{"formula": "KBe4As3", "sg": "P4/mmm", "xc": "PET-MAD-S 1.6 (machine-learned potential)", "remark": "without LO-TO splitting", "top optical phonon [cm-1]": 538}
{"formula": "K4SiGeSb4", "sg": "I222", "xc": "SevenNet-0 (machine-learned potential)", "remark": "without LO-TO splitting", "top optical phonon [cm-1]": 269}
{"formula": "BaTeSe2", "sg": "P4mm", "case": "-2% biaxial strain in the (001) plane", "xc": "GGA-PBEsol", "remark": "without LO-TO splitting", "top optical phonon [cm-1]": 147}
{"formula": "chalcopyrite CuBSe2", "sg": "I-42d", "case": "-3% uniaxial strain along [110]", "xc": "GGA-PBEsol", "remark": "without LO-TO splitting", "top optical phonon [cm-1]": 598}
{"formula": "BaMn2Sb2", "sg": "I4/mmm", "case": "+1% uniaxial strain along [100]", "xc": "MACE-MPA-0 (machine-learned potential)", "remark": "not the ground state; without LO-TO splitting", "top optical phonon [cm-1]": 166}
{"formula": "TaRuNiZn", "sg": "F-43m", "xc": "HSE06 hybrid DFT", "remark": "without LO-TO splitting", "top optical phonon [cm-1]": 211}
{"formula": "PtAuCuZn", "sg": "Pmmm", "xc": "SevenNet-l3i5 (machine-learned potential)", "remark": "without LO-TO splitting", "top optical phonon [cm-1]": 185}
{"formula": "Ba2CuS3", "sg": "Immm", "xc": "SevenNet-l3i5 (machine-learned potential)", "remark": "without LO-TO splitting", "top optical phonon [cm-1]": 247}
{"formula": "CsKLiBi", "sg": "R3m", "xc": "PET-OMat-S (machine-learned potential)", "remark": "without LO-TO splitting", "top optical phonon [cm-1]": 222}
{"formula": "CaY2InN", "sg": "P4/mmm", "xc": "GGA-PBEsol", "remark": "without LO-TO splitting", "top optical phonon [cm-1]": 390}
{"formula": "Sn2GeSi5", "sg": "P3m1", "case": "+1.6% biaxial strain in the (0001) plane", "xc": "HSE06 hybrid DFT", "remark": "without LO-TO splitting", "top optical phonon [cm-1]": 465}
{"formula": "Nb2VMo", "sg": "F-43m", "xc": "PET-OMAD-S (machine-learned potential)", "remark": "without LO-TO splitting", "top optical phonon [cm-1]": 262}
{"formula": "Na2CdZn3AlGaSe8", "sg": "P1", "case": "on the lattice of Na2CdZn3AlGaS8", "xc": "GGA-PBEsol", "remark": "without LO-TO splitting", "top optical phonon [cm-1]": 411}
{"formula": "PdAu2Sn4", "sg": "R-3m", "case": "+2% uniaxial strain along [0001]", "xc": "PET-MAD-S 1.6 (machine-learned potential)", "remark": "without LO-TO splitting", "top optical phonon [cm-1]": 166}
{"formula": "Ag2ZnSiS4", "sg": "Pc", "xc": "GGA-PBEsol", "remark": "without LO-TO splitting", "top optical phonon [cm-1]": 505}
{"formula": "TaMn4Ru", "sg": "F-43m", "xc": "r2SCAN meta-GGA", "remark": "without LO-TO splitting", "top optical phonon [cm-1]": 281}
{"formula": "VNb2TaC4", "sg": "Pmm2", "xc": "PET-OMat-S (machine-learned potential)", "remark": "without LO-TO splitting", "top optical phonon [cm-1]": 692}
{"formula": "WPd2", "sg": "Immm", "xc": "SevenNet-0 (machine-learned potential)", "remark": "without LO-TO splitting", "top optical phonon [cm-1]": 181}
{"formula": "Sc2TiPt3", "sg": "Immm", "xc": "HSE06 hybrid DFT", "remark": "without LO-TO splitting", "top optical phonon [cm-1]": 280}
{"formula": "tetragonal TlInTe2", "sg": "I4/mcm", "case": "at 4.5 GPa", "xc": "r2SCAN meta-GGA", "remark": "without LO-TO splitting", "top optical phonon [cm-1]": 201}
{"formula": "CaBiBO4", "sg": "C2/m", "xc": "r2SCAN meta-GGA", "remark": "without LO-TO splitting", "top optical phonon [cm-1]": 1360}
{"formula": "TaW2Ti", "sg": "Imm2", "xc": "MACE-MPA-0 (machine-learned potential)", "remark": "without LO-TO splitting", "top optical phonon [cm-1]": 255}
{"formula": "AuNCO", "sg": "Cmcm", "xc": "r2SCAN+D4", "remark": "without LO-TO splitting", "top optical phonon [cm-1]": 2196}
{"formula": "Ga5N2PAs2", "sg": "R3m", "xc": "r2SCAN meta-GGA", "remark": "without LO-TO splitting", "top optical phonon [cm-1]": 627}